Simulation summary

Rh3Sn4 [C2/m] was studied in DFT-r2SCAN, where its elastic stiffness constant C46 equals 19.2 GPa. Within DFT-r2SCAN, rhombohedral ZnGaF₆ [R3̄] is found to have an elastic stiffness constant C11 of 73.2 GPa, an elastic stiffness constant C12 of -3.9 GPa, an elastic stiffness constant C13 of 35.4 GPa, an elastic stiffness constant C33 of 109 GPa, an elastic stiffness constant C44 of 54.6 GPa and an elastic stiffness constant C14 of -23.3 GPa.